Computed values

Compound	System	Theory	Remark	Result	observed
monolayer PtS2 on Au(111)	-	r2SCAN+rVV10 with HSE06 band edges	this method failed a lab check: a barrier's change between two contacts, against spectra	electron barrier 0.834 eV; hole barrier 1.816 eV	-
amorphous SiO2/largely crystalline HfO2 with an oxide layer of P, at 10.9×10¹⁴ cations/cm²	-	r2SCAN meta-GGA	a learned potential made the glass; this method failed its lab check	energy per cation from its crystalline oxide -0.472 eV	-
ZrNi/diamond (110) metal-semiconductor junction	-	r2SCAN meta-GGA	-	interface energy 3.16 J/m²	-
BiGaO$_3$ (001) with a MgGeN$_2$ (010) overlayer	-	r2SCAN+rVV10 with HSE06 band edges	-	valence offset (film less substrate) 0.00 eV; conduction offset (film less substrate) 1.23 eV	-
Fm-3m Cs2TeCl6(111) on R-3m CdCl2(0001)	-	r2SCAN+rVV10 with HSE06 band edges	-	valence offset (film less substrate) 2.18 eV; conduction offset (film less substrate) 0.51 eV	-
P21/c ZrO2(111) on R-3m LaCuO2(01-12)	-	r2SCAN+rVV10	-	work of separation 1.40 J/m²; shortest distance across 2.08 Å; interface dipole 1.57 eV	-
NiGe(001)/Ge(001), O interstitial at the interface	impurity sheet density 1.03×10¹⁴ cm⁻²	r2SCAN meta-GGA	another sort of site lies lower; the contact is strongly strained; an idealized interface; this method failed its lab check	energy relative to the main interface site (as an interstitial, in the interior of Ge) 0.98 eV; energy relative to the main interface site (as an interstitial, in the interface) 0.00 eV; energy relative to the main interface site (in place of Ni, in the interior of NiGe) 1.71 eV; energy relative to the main interface site (as an interstitial, in the interior of NiGe) 2.15 eV	-
film of LuPd (100) on Cu$_2$ZnSnS$_4$ (001)	-	r2SCAN+rVV10	-	shortest distance across 2.62 Å; interface dipole -0.86 eV	-
I4/mcm Ta2B(101) on Pm-3m YMg(100)	-	r2SCAN+rVV10	-	work of separation 3.54 J/m²; shortest distance across 2.52 Å; contact potential 0.64 eV	-
a-Hf$_{0.6}$Pr$_{0.4}$O$_{1.31}$N$_{0.33}$ on ML MoSe$_2$	-	r2SCAN meta-GGA	a learned potential made the glass; this method failed its lab check	insulator density 8.014 g/cm³; insulator's optical permittivity 4.622	-
bilayer with WTe$_2$ on top of MoTeS	-	HSE06 with r2SCAN's spin-orbit shift	unreliable, as it has next to no gap	computed lower sheet's gap 1.490 eV; computed upper sheet's gap 1.139 eV	-
cubic C (111) with a hexagonal BN (0001) overlayer	-	r2SCAN+rVV10 with HSE06 band edges	-	valence offset (film less substrate) 1.08 eV; conduction offset (film less substrate) 1.29 eV	-
MoSeS on MoSe2	-	r2SCAN+rVV10 with HSE06 band edges	this method failed a lab check: barrier for holes	hole barrier from the lower sheet into the upper 0.640 eV	-
Sn substituting for Ge or Si at the Si/Si$_{0.75}$Ge$_{0.25}$(001) interface	impurity sheet density 0.41×10¹⁴ cm⁻²	r2SCAN meta-GGA	the alloy is an ordered stand-in	segregation energy (from the interior of Si0.75Ge0.25) -0.01 eV; segregation energy (from the interior of Si) -0.02 eV; shift of the band offsets (Si less Si0.75Ge0.25) 0.00 eV	-
C$_{49}$-TiSi$_2$/Si (110) metal-semiconductor junction, with Ge segregation	-	r2SCAN with HSE06 band edges	this method failed its lab check	electron barrier 0.40 eV; hole barrier 0.71 eV	-
CaSi/Si (001) metal-semiconductor junction, with As segregation	-	r2SCAN with HSE06 band edges	this method failed its lab check	electron barrier 0.27 eV; hole barrier 0.85 eV	-
a-In$_2$O$_3$ on ML MoS$_2$	-	r2SCAN meta-GGA	a learned potential made the glass; this method failed its lab check	insulator density 6.756 g/cm³; insulator's optical permittivity 4.664	-
film of Co$_2$Si (001) on V$_2$AlC (0001)	-	r2SCAN+rVV10	-	work of separation 5.26 J/m²; shortest distance across 2.26 Å; contact potential -0.18 eV	-
InGaAs (In fraction 0.125)–GaAsSb (Sb fraction 0.125) heterointerface, (001) orientation, at the in-plane lattice constant of GaAs	-	HSE06 with spin–orbit coupling	-	electron barrier from the first layer into the second 0.115 eV; hole barrier from the first layer into the second -0.148 eV; computed first layer's gap 1.089 eV; computed second layer's gap 1.057 eV	-
P6/mmm TaB2(0001) on Pbam Ru5Si3(010)	-	r2SCAN+rVV10	-	work of separation 5.53 J/m²; shortest distance across 2.47 Å; contact potential 0.24 eV	-
ScCu on InGaAs2(110)	-	r2SCAN with HSE06 band edges	this method failed its lab check	electron barrier -0.16 eV; hole barrier 0.67 eV	-
film of Pt$_3$Te$_4$ (0001) on PdCoO$_2$ (01-12)	-	r2SCAN+rVV10	-	work of separation 0.85 J/m²; shortest distance across 2.51 Å; contact potential -0.31 eV	-
MgGeAs$_2$ (110) with an AlInP$_2$ (112) [zincblende (110)] overlayer	-	r2SCAN+rVV10 with HSE06 band edges	not checked against measurements	valence offset (film less substrate) -0.35 eV; conduction offset (film less substrate) 0.33 eV	-
amorphous SiO$_2$/largely crystalline HfO$_2$ with a mixed oxide layer of 75% P and 25% In	-	r2SCAN meta-GGA	a learned potential made the glass	threshold shift -0.354 V; added thickness 3.529 Å; energy per cation from its crystalline oxide -0.632 eV	-
InF$_3$ (01-12) with a ferroelectric orthorhombic HfO$_2$ (210) overlayer	-	r2SCAN+rVV10 with HSE06 band edges	-	valence offset (film less substrate) 2.92 eV; conduction offset (film less substrate) 2.52 eV	-
Ge–ZnSe heterointerface, (110) orientation, at the in-plane lattice constant of GaAs	-	HSE06 with spin–orbit coupling	-	hole barrier from the first layer into the second 1.554 eV; computed first layer's gap 0.711 eV; computed second layer's gap 2.318 eV	the interface of Ge with ZnSe: valence band offset 1.53 eV (Ge's edge is the higher, film, (110) face, Ge grown epitaxially on ZnSe)
TiN (001)–C-terminated W$_2$C (110) interface	-	r2SCAN+rVV10	-	work of separation 2.40 J/m²; work of adhesion (at most twice the metal's surface energy) 2.40 J/m²; contact angle 70 degrees; spacing 2.09 Å	-
film of Cs (110) on cubic LaAlO$_3$ (110)	-	r2SCAN+rVV10	-	shortest distance across 2.85 Å; interface dipole -0.65 eV	-
Zr$_2$Ni/α-Ga$_2$O$_3$ (0001) metal-semiconductor junction	-	r2SCAN with HSE06 band edges	this method failed its lab check	electron barrier 0.19 eV; hole barrier 4.43 eV	-
P63/mmc TiSe(10-10) on I4/mmm Sr4As2O(001)	-	r2SCAN+rVV10	-	shortest distance across 2.70 Å; interface dipole 1.55 eV	-
Ru (0001)–Mo-terminated SrMoO$_3$ (001) interface	-	r2SCAN+rVV10	-	work of separation 3.00 J/m²; work of adhesion (at most twice the metal's surface energy) 3.00 J/m²; contact angle 94 degrees; spacing 2.12 Å	-
titanium substitution for nickel at the NiSi(001)/Si(001) interface	impurity sheet density 1.12×10¹⁴ cm⁻²	HSE06 hybrid DFT	an idealized interface; the same calculation in r2SCAN failed its lab check	shift of the electron barrier (doped less clean) -0.08 eV	-